Computed values

orthorhombic GeSb₂SeTe₃ (Imm2) | TPSS (remark: doubtful: it includes the strain energy of another functional's geometry) | formation energy per atom: -0.07 eV atom⁻¹
cubic LiZn (Pm-3m) | PET-OMat-S (machine-learned potential) | formation energy per atom: -0.17 eV atom⁻¹
rhombohedral CoRuSi₄ (R-3m) | SCAN (remark: doubtful: it includes the strain energy of another functional's geometry) | formation energy per atom: -0.34 eV atom⁻¹
trigonal C₄Hf₃Nb₃ (P3m1) | GGA-PBEsol | formation energy per atom: -0.59 eV atom⁻¹
δ-tungsten mononitride (P-6m2) | GGA-PBEsol | formation energy per atom: -0.28 eV atom⁻¹ [experimental value: formation enthalpy = -24.5 kJ/mol (δ, WC-type, 298 K)]
triclinic Ge₂PbSeTe₂ (P1) | r2SCAN+rVV10 (remark: doubtful: it includes the strain energy of another functional's geometry) | formation energy per atom: -0.21 eV atom⁻¹
hexagonal As₂CCa₃Ti (P-6m2) | GGA-PBEsol (remark: not the ground state; doubtful: it includes the strain energy of another functional's geometry) | formation energy per atom: -0.44 eV atom⁻¹
tetragonal lutetium niobate (LuNbO₄) (P-4m2) | DFT-LDA | formation energy per atom: -3.31 eV atom⁻¹
orthorhombic CdMgO₃Zn (Imm2) | GGA-PBEsol | formation energy per atom: -1.73 eV atom⁻¹
orthorhombic CaKO₄V (Cmcm) | PBE+U | formation energy per atom: -2.78 eV atom⁻¹
rhombohedral Cu₇Mo₆ (R-3m) | GGA-PBE (remark: doubtful: it includes the strain energy of another functional's geometry) | formation energy per atom: 0.22 eV atom⁻¹
orthorhombic BaO₃PdSr (Imm2) | GGA-PBE (remark: doubtful: it includes the strain energy of another functional's geometry) | formation energy per atom: -1.97 eV atom⁻¹
tetragonal As₃Ga₂Tl (I-4m2) | DFT-LDA | formation energy per atom: -0.15 eV atom⁻¹
monoclinic ordered CoNiGe₀.₅Si₁.₅ (Pm) | PET-OMat-S (machine-learned potential) | formation energy per atom: -0.44 eV atom⁻¹
monoclinic Hg₅PbS₂Se₄ (Cm) | MACE-MPA-0 (machine-learned potential) | formation energy per atom: -0.21 eV atom⁻¹
tetragonal BaNa₂O₁₂V₄ (P4/mmm) | PBE+U | formation energy per atom: -2.44 eV atom⁻¹
willemite-II Si3N4 (I-43d) | GGA-PBEsol | formation energy per atom: -1.09 eV atom⁻¹ [experimental value: Si3N4 (β, P63): formation enthalpy = -827.8 kJ/mol]
tetragonal AgCuSn (I4/mmm) | PET-MAD-S 1.6 (machine-learned potential) | formation energy per atom: 0.09 eV atom⁻¹
orthorhombic DyGd₂Pt (Pnma) | PBE+U | formation energy per atom: -0.66 eV atom⁻¹
rhombohedral scandium(III) selenide (Sc₂Se₃) (R-3m) | DFT-LDA | formation energy per atom: -1.73 eV atom⁻¹
VMoC2 (R-3m) | RPBE (remark: doubtful: it includes the strain energy of another functional's geometry) | formation energy per atom: -0.19 eV atom⁻¹
hexagonal C₃GeSi₂ (P6₃mc) | GGA-PBEsol | formation energy per atom: -0.05 eV atom⁻¹
monoclinic NbPtSe₄ (P2/m) | PET-OMat-S (machine-learned potential) (remark: doubtful: it includes the strain energy of another functional's geometry) | formation energy per atom: -0.45 eV atom⁻¹
rhombohedral SbSnSr (R3) | AM05 (remark: doubtful: it includes the strain energy of another functional's geometry) | formation energy per atom: -0.43 eV atom⁻¹